Calculated properties

ZrAl2N (Cmmm, #65) (at the lattice parameters of ZrTi2N) was studied in PET-OMAD-S (machine-learned potential), where its polycrystalline shear modulus in the Voigt-Reuss-Hill approximation equals 39.88 GPa, its Young's modulus (Voigt–Reuss–Hill average) equals 106.1 GPa, its Poisson's ratio (Hill) equals 0.331, its polycrystalline longitudinal elastic wave velocity v_l equals 5.904 km/s, its polycrystalline shear wave velocity equals 2.969 km/s and its Debye temperature derived from elastic moduli equals 405.5 K.
211 MAX phase Ti2AlC (+3% isotropic strain within the (10-10) plane) was studied in HSE, where its D(E) averaged from about 0.2 eV below to about 0.2 eV above E_F equals 0.242 states/eV per atom, its energy difference ΔE with respect to the unstrained lattice equals 26.19 meV per atom and its mean in-plane stress σ_∥ (positive = tensile) equals 9.475 GPa.
Within WC, FeCo2Ga3 (P4/mmm) (+3% biaxial strain in the (001) plane) is found to have a D(E) averaged from about 0.2 eV below to about 0.2 eV above E_F of 0.698 states/eV per atom, a near-E_F spin polarization of -33.51 % and a maximum atom-resolved spin moment of 0.283 μ_B.
Within HSE06+D3(BJ), C10H8P3O6V (C2, #5) is found to have a theoretical minimum vertical band gap of 1.167 eV.
Ba2IrScO6 (Fm-3m, #225) was studied in PBEsol+SOC (remark: doubtful: a missing or small moment may come from starting with too little spin, or none), where its magnetic moment per atom equals 0.00 Bohr magnetons per atom.
orthorhombic barium silicide (Pnma, #62) (-0.75% isotropic strain within the (010) plane) was studied in B1WC, where its theoretical energy band gap equals 1.51 eV. In experiments on unstrained BaSi2 (orthorhombic, BaSi2 type, Pnma), the band gap is 1.3 eV (300 K, indirect; one of two listed values).
Co2CuAl4 (C2/m, #12) was studied in r²SCAN, where its D(E) averaged from about 0.2 eV below to about 0.2 eV above E_F equals 0.495 states/eV per atom, its near-E_F spin polarization equals -46.41 % and its maximum atom-resolved spin moment equals 1.250 μ_B.
Cu3Ag3In2 (R-3m, #166) (under biaxial strain of +3% in the (10-10) plane, other dimensions fixed) was studied in GGA-PBEsol (remark: doubtful: the k-mesh, or the interpolation on it, may be too coarse), where its D(E) averaged from about 0.2 eV below to about 0.2 eV above E_F equals 0.321 states/eV per atom.
Within HSE, Ir5Sn2 (P4/mmm) is found to have a D(E) averaged from about 0.2 eV below to about 0.2 eV above E_F of 0.654 states/eV per atom, a polycrystalline shear modulus in the Voigt-Reuss-Hill approximation of 80.40 GPa, a Young's modulus (Voigt–Reuss–Hill average) of 213.7 GPa, an elastic stiffness c11 of 306.8 GPa, an elastic stiffness c12 of 159.3 GPa and an elastic stiffness c13 of 181.4 GPa.
Within MACE-MPA-0 (machine-learned potential), NiSnN2 (I-42d) (remark: without LO-TO splitting) is found to have a highest optical phonon frequency at Γ of 412 cm^-1.
GaAl5P4As2 (Cm) was studied in PET-OMAD-S+D3(BJ) (machine-learned potential), where its bulk modulus K equals 82 GPa.
perfluoronaphthalene (C10F8) ([010] axis strained uniaxially by +2.4%) was studied in PET-OMat-S+D3(BJ) (machine-learned potential), where its energy difference ΔE with respect to the unstrained lattice equals 0.062 meV per atom and its σ (uniaxial, tension positive) equals 0.082 GPa.
Within r²SCAN, SrRhCoSnSi (Imm2, #44) is found to have a formation energy of -0.54 eV atom⁻¹.
Within r²SCAN, Na2SnBr4 (Cmmm, #65) is found to have a V/N of 30.8 Å^3/atom.
NaCuMnSe2 (Cm, #8) was studied in r²SCAN, where its magnetic moment per atom equals 0.00 Bohr magnetons per atom.
SnWSSe3 (Pm, #6) was studied in rVV10, where its D(E) averaged from about 0.2 eV below to about 0.2 eV above E_F equals 0.235 states/eV per atom.